DFT results

AgCuO2 (C2/m), compare: structure by BEEF-vdW (remark: relaxed again to an a axis 8% longer than its try's) => formation energy in BEEF-vdW -0.351 eV per atom, spread of the formation energy over BEEF-vdW's ensemble 0.169 eV per atom, spread of the energy above the lower structure in its try's report 42 meV per atom, share of the ensemble in which it lies below the lower structure in its try's report 83 %
BaBeSi (P63/mmc), compare: mixture by BEEF-vdW => formation energy in BEEF-vdW -0.162 eV per atom, spread of the formation energy over BEEF-vdW's ensemble 0.127 eV per atom, spread of the energy above the mixture of its competing phases 82 meV per atom, share of the ensemble in which it lies below the mixture of its competing phases 5 %
CrO3 (Ama2), compare: mixture by BEEF-vdW => formation energy in BEEF-vdW -1.655 eV per atom, spread of the formation energy over BEEF-vdW's ensemble 0.204 eV per atom, spread of the energy above the mixture of its competing phases 135 meV per atom, share of the ensemble in which it lies below the mixture of its competing phases 96 % [experimental value: formation enthalpy -589.5 kJ/mol (298.15 K)]
BaPtZn (P4/nmm), compare: structure by BEEF-vdW => formation energy in BEEF-vdW -0.679 eV per atom, spread of the formation energy over BEEF-vdW's ensemble 0.176 eV per atom, spread of the energy above the lower structure in its try's report 45 meV per atom, share of the ensemble in which it lies below the lower structure in its try's report 8 %
ScTe5 (Cmcm), compare: mixture by BEEF-vdW => formation energy in BEEF-vdW -0.461 eV per atom, spread of the formation energy over BEEF-vdW's ensemble 0.100 eV per atom, spread of the energy above the mixture of its competing phases 63 meV per atom, share of the ensemble in which it lies below the mixture of its competing phases 24 %
C54 Ge2Ti, compare: mixture by BEEF-vdW => formation energy in BEEF-vdW -0.364 eV per atom, spread of the formation energy over BEEF-vdW's ensemble 0.193 eV per atom, spread of the energy above the mixture of its competing phases 120 meV per atom, share of the ensemble in which it lies below the mixture of its competing phases 44 %
Ni2RhZn2 (Cmmm), compare: mixture by BEEF-vdW => formation energy in BEEF-vdW -0.234 eV per atom, spread of the formation energy over BEEF-vdW's ensemble 0.040 eV per atom, spread of the energy above the mixture of its competing phases 6 meV per atom, share of the ensemble in which it lies below the mixture of its competing phases 0.0 %
AsLi2Pt (F-43m), compare: mixture by BEEF-vdW => formation energy in BEEF-vdW -0.608 eV per atom, spread of the formation energy over BEEF-vdW's ensemble 0.114 eV per atom, spread of the energy above the mixture of its competing phases 51 meV per atom, share of the ensemble in which it lies below the mixture of its competing phases 13 %
La2GeI2 (R-3m), compare: elements by BEEF-vdW => formation energy in BEEF-vdW -1.304 eV per atom, spread of the formation energy over BEEF-vdW's ensemble 0.103 eV per atom
Al4HoTh (P6/mmm), compare: mixture by BEEF-vdW => formation energy in BEEF-vdW -0.465 eV per atom, spread of the formation energy over BEEF-vdW's ensemble 0.057 eV per atom, spread of the energy above the mixture of its competing phases 22 meV per atom, share of the ensemble in which it lies below the mixture of its competing phases 25 %
GaPb2Pt2 (P-3m1), compare: unasked by BEEF-vdW => formation energy in BEEF-vdW -0.286 eV per atom, spread of the formation energy over BEEF-vdW's ensemble 0.066 eV per atom
Cu9Se6Tl2 (P422), compare: mixture by BEEF-vdW => formation energy in BEEF-vdW -0.147 eV per atom, spread of the formation energy over BEEF-vdW's ensemble 0.072 eV per atom, spread of the energy above the mixture of its competing phases 25 meV per atom, share of the ensemble in which it lies below the mixture of its competing phases 8 %
ordered TcAlGe0.5Si0.5 (Pc), compare: mixture by BEEF-vdW => formation energy in BEEF-vdW -0.489 eV per atom, spread of the formation energy over BEEF-vdW's ensemble 0.109 eV per atom, spread of the energy above the mixture of its competing phases 15 meV per atom, share of the ensemble in which it lies below the mixture of its competing phases 4 %